Simulation summary

HfZrN$_{2}$O [Cm]; HSE06@PBE; calculated largest eigenvalue gap in the neighborhood of the Fermi level 3.062 eV; calculated energy of the lowest unoccupied state relative to the highest occupied state 3.062 eV
lead aluminate (PbAl$_{2}$O$_{4}$) [Ama2], Si-for-Al substitution, 1 in 12; PBEsol; calculated largest eigenvalue gap in the neighborhood of the Fermi level 3.749 eV; calculated energy of the lowest unoccupied state relative to the highest occupied state 0.000 eV